{"compound": "trirutile WV2O6(001)", "system": "film thickness 4.3 Å", "method": "BEEF-vdW", "computed electronic band gap [eV]": 0.00}
{"compound": "SrLa2Cu6", "space_group": "P6/mmm", "method": "PET-OMAD-S (machine-learned potential)", "remark": "doubtful: it relaxed to a cell whose proportions differ from the given one's by over 8%", "Voigt–Reuss–Hill shear modulus [GPa]": 17.81, "E_VRH [GPa]": 48.61, "elastic stiffness coefficient c11 [GPa]": 104.3, "elastic stiffness coefficient c12 [GPa]": 65.43, "elastic stiffness coefficient c13 [GPa]": 46.69, "elastic stiffness coefficient c33 [GPa]": 56.91}